Crystal	Case	Theory	Remark	Minimum interfacial Mo-C distance [Å]	Minimum interfacial Mo-Si distance [Å]	Minimum interfacial Si-C distance [Å]	Shortest Si-Si distance across the interface [Å]
the coincidence interface of tetragonal MoSi2(110) with Si-terminated 3C-SiC(111)	matched at 4:9 surface cells, rotated by 0.1°, SiC strained by -2% and -2.3%	r2SCAN meta-GGA	an idealized interface	3.04	2.52	3.09	2.34